DFT results

formula  case  method  remark  intrinsic coercive field from max. dE/dP along the path, forward switching [MV/cm]  backward intrinsic coercive field (maximum-slope estimate from the switching path) [MV/cm]
polar orthorhombic (Pca21) ZrO2 with Ga on 6.25% of the cation sites and compensating vacancies on 1.56% of the O sites  (001) film at 0% biaxial strain, one quasi-random Zr30Ga2O63 cell, uniform polarization reversal with the polar and spacer layers swapping roles  DFT-PBEsol  the same calculation in r2SCAN+rVV10 missed its lab check; real films switch at far lower fields  4.6  2.9